First-principles data

* ordered InAs0.8Sb0.2 [I-4m2], Sn-for-In substitution (site 1 of 3), 20% Sn: PBEsol unit cell dimension a 4.437 Å, unit-cell parameter c 30.43 Å, volume change per atom 2.403 %
* RuNi2AgAl4 [P4/mmm], Cu substituting for Ag, 1 in 4: LDA unit cell dimension a 4.142 Å, unit-cell parameter c 5.884 Å, ⟨dNN⟩ (dopant site, 8-fold coordination) 2.505 Å, volume change per atom -1.377 %